First-principles data

LAK predicts that InSn₃C₃N in Pm has a directionally averaged hole effective mass (harmonic mean) of 0.295 m₀.
r²SCAN+D3(BJ)-ATM predicts that Ba₃AlO₄F in I4/mcm has a directionally averaged hole effective mass (harmonic mean) of 1.903 m₀.
HSE06 gives SnZrI₅Cl in P1 a directionally averaged hole effective mass (harmonic mean) of 0.948 m₀, a G_VRH of 6.03 GPa, a VRH Young's modulus of 14.84 GPa, a Γ-point frequency of the computational cell's topmost phonon branch of 345.7 cm-1, a SnZrCl₆–SnZrI₆ mixing energy (R3̄ endmembers as reference) of -3.255 meV/atom and a Poisson's ratio (Voigt–Reuss–Hill average) of 0.231.
r2SCAN predicts that Ag₂MgSiO₄ in I4̄2m has a directionally averaged hole effective mass (harmonic mean) of 2.586 m₀.
LDA gives Ba2ZrS2Se2 in I4/mmm (remark: doubtful) a directionally averaged hole effective mass (harmonic mean) of 0.793 m₀.
r2SCAN gives Ag₂CuAsS₄ in I4̄2m a directionally averaged hole effective mass (harmonic mean) of 0.208 m₀.
LMBJ predicts that BaSrAuP in F4̄3m has a directionally averaged hole effective mass (harmonic mean) of 0.300 m₀.
r2SCAN predicts that AsSAt in P2₁/m has a directionally averaged hole effective mass (harmonic mean) of 0.536 m₀.
rVV10 gives CsTaOI₃Br in P1 a directionally averaged hole effective mass (harmonic mean) of 0.762 m₀, a G_VRH of 12.53 GPa, a VRH Young's modulus of 31.16 GPa and a Poisson's ratio (Voigt–Reuss–Hill average) of 0.244.
r2SCAN gives InAl₅P₄As₂ in P3m1 a directionally averaged hole effective mass (harmonic mean) of 0.322 m₀.
rVV10 gives VPb2I6 in C2/m a directionally averaged hole effective mass (harmonic mean) of 1.285 m₀, a G_VRH of 6.88 GPa, a VRH Young's modulus of 18.26 GPa, a highest spin moment of any atom of 2.762 μ_B and a Poisson's ratio (Voigt–Reuss–Hill average) of 0.327.
HISS gives Ag4Sn2S2TeSe3 in P1 a directionally averaged hole effective mass (harmonic mean) of 1.119 m₀ and an Ag₂SnSSe₂–Ag₂SnSTe₂ mixing energy (Cmc21 endmembers as reference) of 2.418 meV/atom.